DFT results

Al₄SiC₄ (Pnma, #62), temperature: 300 by Boltzmann equation in r2SCAN+rVV10 => κl,avg (300 K, phonon BTE, r2SCAN) 19.24 W/(m K), smallest principal value of the lattice thermal conductivity tensor at 300 K from the Boltzmann transport equation with r²SCAN 18.58 W/(m K), κph anisotropy ratio (max/min, 300 K, r2SCAN-BTE) 1.09, r2SCAN BTE mode-averaged phonon linewidth normalized by frequency at 300 K 2.02 %, relative coherence contribution to the lattice thermal conductivity at 300 K (BTE, r2SCAN) 3.81 %
zinc blende CdSe (F4̄3m, #216), temperature: 300, grain: 20 by Boltzmann equation in r2SCAN => κl,avg (300 K, phonon BTE, r2SCAN) 8.21 W/(m K), smallest principal value of the lattice thermal conductivity tensor at 300 K from the Boltzmann transport equation with r²SCAN 8.21 W/(m K), κph anisotropy ratio (max/min, 300 K, r2SCAN-BTE) 1.00, r2SCAN BTE mode-averaged phonon linewidth normalized by frequency at 300 K 2.77 %, relative coherence contribution to the lattice thermal conductivity at 300 K (BTE, r2SCAN) 1.77 %, r2SCAN orientationally averaged lattice thermal conductivity κ_lat for 20 nm grains at 300 K 1.69 W/(m K) [expt.: CdSe (wurtzite, P63mc): thermal conductivity 6.2 W/(m K) (single crystal)]
Mg₅Se₄S (Cmc2₁, #36), temperature: 300 by Boltzmann equation in r2SCAN => κl,avg (300 K, phonon BTE, r2SCAN) 10.63 W/(m K), smallest principal value of the lattice thermal conductivity tensor at 300 K from the Boltzmann transport equation with r²SCAN 8.64 W/(m K), κph anisotropy ratio (max/min, 300 K, r2SCAN-BTE) 1.49, r2SCAN BTE mode-averaged phonon linewidth normalized by frequency at 300 K 0.77 %, relative coherence contribution to the lattice thermal conductivity at 300 K (BTE, r2SCAN) 1.62 %
Cu2CdSiTe2Se2 (C2), temperature: 300 by Boltzmann equation in r2SCAN => κl,avg (300 K, phonon BTE, r2SCAN) 3.35 W/(m K), smallest principal value of the lattice thermal conductivity tensor at 300 K from the Boltzmann transport equation with r²SCAN 3.01 W/(m K), κph anisotropy ratio (max/min, 300 K, r2SCAN-BTE) 1.17, r2SCAN BTE mode-averaged phonon linewidth normalized by frequency at 300 K 2.56 %, relative coherence contribution to the lattice thermal conductivity at 300 K (BTE, r2SCAN) 2.54 %
GeSiO₄ (P3₁21, #152), temperature: 300 by Boltzmann equation in r2SCAN => κl,avg (300 K, phonon BTE, r2SCAN) 6.32 W/(m K), smallest principal value of the lattice thermal conductivity tensor at 300 K from the Boltzmann transport equation with r²SCAN 4.77 W/(m K), κph anisotropy ratio (max/min, 300 K, r2SCAN-BTE) 1.97, r2SCAN average phonon linewidth-to-frequency ratio at 300 K 1.6 %, relative coherence contribution to the lattice thermal conductivity at 300 K (BTE, r2SCAN) 5.82 %
ZnAlSbTe (Pmn2₁, #31), temperature: 300 by Boltzmann equation in r2SCAN => κl,avg (300 K, phonon BTE, r2SCAN) 14.24 W/(m K), smallest principal value of the lattice thermal conductivity tensor at 300 K from the Boltzmann transport equation with r²SCAN 13.60 W/(m K), κph anisotropy ratio (max/min, 300 K, r2SCAN-BTE) 1.10, r2SCAN average phonon linewidth-to-frequency ratio at 300 K 0.7 %, wave-like tunneling fraction of the lattice thermal conductivity at 300 K calculated with r2SCAN 0.31 %
MgHgTe2 (I-42d), temperature: 300 by Boltzmann equation in r2SCAN+rVV10 => κl,avg (300 K, phonon BTE, r2SCAN) 0.71 W/(m K), minimum over directions of the lattice thermal conductivity (LTC) at 300 K using r²SCAN with a dispersion correction 0.71 W/(m K), κph anisotropy ratio (max/min, 300 K, r2SCAN-BTE) 1.03, r2SCAN BTE mode-averaged phonon linewidth normalized by frequency at 300 K 4.95 %, relative coherence contribution to the lattice thermal conductivity at 300 K (BTE, r2SCAN) 12.04 %
Cd₃Te₂S (Cc, #9), temperature: 300 by Boltzmann equation in r2SCAN => κl,avg (300 K, phonon BTE, r2SCAN) 3.65 W/(m K), smallest principal value of the lattice thermal conductivity tensor at 300 K from the Boltzmann transport equation with r²SCAN 3.47 W/(m K), κph anisotropy ratio (max/min, 300 K, r2SCAN-BTE) 1.12, r2SCAN BTE mode-averaged phonon linewidth normalized by frequency at 300 K 2.06 %, relative coherence contribution to the lattice thermal conductivity at 300 K (BTE, r2SCAN) 2.96 %